Simulation summary

| Compound | Symmetry | Case | Method | Remark | Result | measured |
|---|---|---|---|---|---|---|
| zinc-blende GaN | - | at 4 GPa | TASK | - | calculated band gap Eg 2.88 eV | GaN (zincblende, F-43m) at ambient pressure: band gap 3.3 eV (0 K) |
| Ba2Sr2SSe3 | Pmmm | - | WC | - | volume 32.0 A^3/atom | - |
| SiTe2 | Ibam | -0.75% biaxial strain in the (001) plane | vdW-DF-cx | - | minimum optical phonon frequency ω_min at the Γ point (imaginary modes negative) 48.06 cm^-1 | - |
| LuNi4Al | F-43m | - | HSE12s | without LO-TO splitting | ω_max(Γ) 349 cm^-1 | - |